DFT results

orthorhombic Zn3LaGe (space group Cmcm) / r²SCAN+rVV10 / bulk modulus: 86 GPa
tetragonal Pd2YO4 (space group I41/a) / r2SCAN / bulk modulus: 175 GPa
trigonal MnZn3S4 (space group P3m1) / r²SCAN+rVV10 / bulk modulus: 76 GPa
rhombohedral AlZnAsSe (space group R3m) / r²SCAN+rVV10 / bulk modulus: 72 GPa
Mg3BiSb (space group P3m1) / r2SCAN / bulk modulus: 43 GPa
tetragonal ordered Mg0.5Cd0.5SnP2 (space group I-4) / r²SCAN+rVV10 / bulk modulus: 66 GPa
tetragonal AlInRaSe4 (space group P4/nbm) / r²SCAN+rVV10 / bulk modulus: 29 GPa
monoclinic InTe2Se (space group P21/m) / r²SCAN+rVV10 / bulk modulus: 36 GPa